First-principles data

Within LC-ωPBE-D3(BJ)/SMD//B3LYP-D4 with no outer waters, the stepwise complex formation reaction [GaBr(H$_2$O)$_5$]²⁺ + Br⁻ ⇌ [GaBr$_2$(H$_2$O)$_4$]⁺ + H$_2$O in aqueous medium (remark: the same calculation in ωB97M-V/SMD missed its lab check; the method's mean absolute error on like measurements is 10.4 log units) is found to have a base-10 logarithm of the binding constant K at 25 °C of 7.6.
the formation of [Mn(H$_3$SiO$_4$)$_2$(H$_2$O)$_4$] from [Mn(H$_3$SiO$_4$)(H$_2$O)$_5$]⁺ and H$_3$SiO$_4$⁻ in aqueous solution with loss of H$_2$O (ligand, in any protonation state: silicate) was studied in r²SCAN-D4/SMD//B3LYP-D4 with 12 explicit outer waters (remark: the same calculation in ωB97M-V/SMD missed its lab check; the method's mean absolute error on like measurements is 2.9 log units), where its base-10 logarithm of the binding constant K at 25 °C equals 1.1.
Within PBE0-D3(BJ)/SMD//B3LYP-D4 with 12 explicit outer waters, the aqueous equilibrium [Ce(H2O)9]⁴⁺ + C10H12N2O8⁴⁻ ⇌ [Ce(C10H12N2O8)(H2O)2] + 7 H2O (ligand, in any protonation state: ethylenediaminetetraacetate) (remark: the same calculation in ωB97M-V/SMD missed its lab check; the method's mean absolute error on like measurements is 3.3 log units) is found to have a base-10 logarithm of the binding constant K at 25 °C of 54.0.
Within PBE0-D3(BJ)/SMD//B3LYP-D4 with 12 explicit outer waters, the aqueous equilibrium [Pb(C2H3N3)(H2O)5]²⁺ + C2H3N3 ⇌ [Pb(C2H3N3)2(H2O)3]²⁺ + 2 H2O (ligand, in any protonation state: 1,2,4-triazole) (remark: the same calculation in ωB97M-V/SMD missed its lab check; the method's mean absolute error on like measurements is 3.3 log units) is found to have a base-10 logarithm of the binding constant K at 25 °C of 0.8.
[Fe(H$_2$O)$_6$]³⁺(aq) + C$_5$H$_{10}$NO$_2$S⁻(aq) ⇌ [Fe(C$_5$H$_{11}$NO$_2$S)(OH)(H$_2$O)$_4$]²⁺(aq) + H$_2$O (ligand, in any protonation state: L-methioninate) was studied in ωB97M-V/SMD//B3LYP-D4 with no outer waters (remark: this method missed its lab check; the method's mean absolute error on like measurements is 9.3 log units), where its base-10 logarithm of the binding constant K at 25 °C equals 22.6 and its standard molar Gibbs energy of reaction at 25 °C equals -129.0 kJ/mol.
the aqueous equilibrium [Fe(C2O4)(H2O)4] + C2O4²⁻ ⇌ [Fe(C2O4)2(H2O)2]²⁻ + 2 H2O (ligand, in any protonation state: oxalate) was studied in ωB97M-V/C-PCM//B3LYP-D4 with no outer waters (remark: the same calculation in ωB97M-V/SMD missed its lab check), where its base-10 logarithm of the binding constant K at 25 °C equals 14.4.
[VO(H$_2$O)$_5$]²⁺ + NO$_3$⁻ = [VO(NO$_3$)(H$_2$O)$_4$]⁺ + H$_2$O (aqueous) (ligand, in any protonation state: nitrate) was studied in PBE0-D3(BJ)/SMD//B3LYP-D4 with no outer waters (remark: the same calculation in ωB97M-V/SMD missed its lab check; the method's mean absolute error on like measurements is 10.0 log units), where its base-10 logarithm of the binding constant K at 25 °C equals 3.1.
Br⁻ binding to [Cr(H$_2$O)$_6$]³⁺ in water to give [CrBr(H$_2$O)$_5$]²⁺ and H$_2$O was studied in r²SCAN-D4/SMD//B3LYP-D4 with 12 explicit outer waters (remark: the same calculation in ωB97M-V/SMD missed its lab check; the method's mean absolute error on like measurements is 2.9 log units), where its base-10 logarithm of the binding constant K at 25 °C equals -3.0.
C$_2$H$_3$N$_3$ binding to [Ru(C$_2$H$_3$N$_3$)(H$_2$O)$_5$]²⁺ in water (giving [Ru(C$_2$H$_3$N$_3$)$_2$(H$_2$O)$_4$]²⁺ + H$_2$O) (ligand, in any protonation state: 1,2,4-triazole) was studied in ωB97M-V/SMD//B3LYP-D4 with no outer waters (remark: this method missed its lab check; the method's mean absolute error on like measurements is 9.3 log units), where its base-10 logarithm of the binding constant K at 25 °C equals 7.0 and its standard molar Gibbs energy of reaction at 25 °C equals -40.1 kJ/mol.
Within PBE0-D3(BJ)/SMD//B3LYP-D4 with no outer waters, the reaction [Y(H$_2$O)$_8$]³⁺ + C$_2$H$_6$O$_7$P$_2$²⁻ ⇌ [Y(C$_2$H$_6$O$_7$P$_2$)(H$_2$O)$_7$]⁺ + H$_2$O in aqueous solution (ligand, in any protonation state: 1-hydroxyethane-1,1-diphosphonate) (remark: the same calculation in ωB97M-V/SMD missed its lab check; the method's mean absolute error on like measurements is 10.0 log units) is found to have a base-10 logarithm of the binding constant K at 25 °C of 15.3.
the conversion of [Sn(C$_2$H$_8$NO)(OH)(H$_2$O)$_3$]²⁺ to [Sn(C$_2$H$_8$NO)$_2$(OH)$_2$]²⁺ in water with uptake of one C$_2$H$_7$NO and loss of 2 H$_2$O (ligand, in any protonation state: ethanolamine) was studied in ωB97M-V/SMD//B3LYP-D4 with no outer waters (remark: this method missed its lab check; the method's mean absolute error on like measurements is 9.3 log units), where its base-10 logarithm of the binding constant K at 25 °C equals 6.5 and its standard molar Gibbs energy of reaction at 25 °C equals -37.4 kJ/mol.
the aqueous binding of C$_2$O$_4$²⁻ to [Ge(H$_2$O)$_4$]²⁺ yielding [Ge(C$_2$O$_4$)(H$_2$O)] + 3 H$_2$O (ligand, in any protonation state: oxalate) was studied in ωB97M-V/SMD//B3LYP-D4 with no outer waters (remark: this method missed its lab check; the method's mean absolute error on like measurements is 9.3 log units), where its base-10 logarithm of the binding constant K at 25 °C equals 27.8 and its standard molar Gibbs energy of reaction at 25 °C equals -158.7 kJ/mol.
Within LC-ωPBE-D3(BJ)/SMD//B3LYP-D4 with no outer waters, the aqueous equilibrium [Cd(H2O)7]²⁺ + C10H12N2O8⁴⁻ ⇌ [Cd(C10H12N2O8)(H2O)]²⁻ + 6 H2O (ligand, in any protonation state: ethylenediaminetetraacetate) (remark: the same calculation in ωB97M-V/SMD missed its lab check; the method's mean absolute error on like measurements is 10.4 log units) is found to have a base-10 logarithm of the binding constant K at 25 °C of 45.0.
the aqueous equilibrium [Ti(H2O)6]³⁺ + C5H7O2⁻ ⇌ [Ti(C5H7O2)(H2O)4]²⁺ + 2 H2O (ligand, in any protonation state: acetylacetonate) was studied in ωB97M-V/SMD//B3LYP-D4 with 12 explicit outer waters (remark: this method missed its lab check; the method's mean absolute error on like measurements is 2.5 log units), where its base-10 logarithm of the binding constant K at 25 °C equals 14.3 and its standard molar Gibbs energy of reaction at 25 °C equals -81.4 kJ/mol.
the aqueous equilibrium [Zn(C2H8N2)2(H2O)2]²⁺ + C2H8N2 ⇌ [Zn(C2H8N2)3]²⁺ + 2 H2O (ligand, in any protonation state: ethylenediamine) was studied in ωB97M-V/SMD//B3LYP-D4 with 12 explicit outer waters (remark: this method missed its lab check; the method's mean absolute error on like measurements is 2.5 log units; a structure keeps a stray imaginary mode), where its base-10 logarithm of the binding constant K at 25 °C equals 3.3 and its standard molar Gibbs energy of reaction at 25 °C equals -18.9 kJ/mol.
the formation of [Mn(CH$_2$N$_5$)$_2$(H$_2$O)$_4$] from [Mn(CH$_2$N$_5$)(H$_2$O)$_5$]⁺ and CH$_2$N$_5$⁻ in aqueous solution with loss of H$_2$O (ligand, in any protonation state: 5-aminotetrazolate) was studied in ωB97M-V/SMD//B3LYP-D4 with 12 explicit outer waters (remark: this method missed its lab check; the method's mean absolute error on like measurements is 2.5 log units), where its base-10 logarithm of the binding constant K at 25 °C equals 2.2 and its standard molar Gibbs energy of reaction at 25 °C equals -12.6 kJ/mol.
Within ωB97M-V/SMD//B3LYP-D4 with 12 explicit outer waters, [Mn(H$_2$O)$_6$]³⁺(aq) + C$_2$H$_4$NO$_2$⁻(aq) ⇌ [Mn(C$_2$H$_5$NO$_2$)(OH)(H$_2$O)$_4$]²⁺(aq) + H$_2$O (ligand, in any protonation state: glycinate) (remark: this method missed its lab check; the method's mean absolute error on like measurements is 2.5 log units) is found to have a base-10 logarithm of the binding constant K at 25 °C of 13.2 and a standard molar Gibbs energy of reaction at 25 °C of -75.6 kJ/mol.
the addition of C$_3$H$_4$N$_2$ to [Mn(C$_3$H$_4$N$_2$)(H$_2$O)$_5$]²⁺ to form [Mn(C$_3$H$_4$N$_2$)$_2$(H$_2$O)$_5$]²⁺ in aqueous solution (ligand, in any protonation state: pyrazole) was studied in LC-ωPBE-D3(BJ)/SMD//B3LYP-D4 with no outer waters (remark: the same calculation in ωB97M-V/SMD missed its lab check; the method's mean absolute error on like measurements is 10.4 log units), where its base-10 logarithm of the binding constant K at 25 °C equals -3.2.
[Y(C$_2$H$_3$O$_2$)(H$_2$O)$_6$]²⁺ + C$_2$H$_3$O$_2$⁻ = [Y(C$_2$H$_3$O$_2$)$_2$(H$_2$O)$_5$]⁺ + H$_2$O (aqueous) (ligand, in any protonation state: acetate) was studied in LC-ωPBE-D3(BJ)/SMD//B3LYP-D4 with no outer waters (remark: the same calculation in ωB97M-V/SMD missed its lab check; the method's mean absolute error on like measurements is 10.4 log units), where its base-10 logarithm of the binding constant K at 25 °C equals 7.2.
the reaction [La(H$_2$O)$_9$]³⁺ + SO$_4$²⁻ ⇌ [La(SO$_4$)(H$_2$O)$_8$]⁺ + H$_2$O in aqueous solution (ligand, in any protonation state: sulfate) was studied in ωB97M-V/SMD//B3LYP-D4 with no outer waters (remark: this method missed its lab check; the method's mean absolute error on like measurements is 9.3 log units), where its base-10 logarithm of the binding constant K at 25 °C equals 7.6 and its standard molar Gibbs energy of reaction at 25 °C equals -43.6 kJ/mol.